Calculated properties

Compound & Case & Method & Remark & Shortest adsorbate-surface Mo-Mo bond length [Å] & Shortest F–Mo bond length between adsorbate and surface [Å] & Shortest O–Mo bond length between adsorbate and surface [Å] & d_max(Mo-F) within the adsorbate [Å] & d(Mo–O) in the adsorbate [Å] \\
\hline
MoOF4 adsorbed on F-precovered Mo(110) with 10.7 F atoms per nm² & in-plane cell area 1.12 nm² & rev-vdW-DF2 & the layer rearranges into a higher form than its reference, and a lower one may exist; an adsorbed state may be short-lived; the layer has a lower arrangement that the search missed & 2.65 & 2.11 & 2.06 & 2.04 & 2.07 \\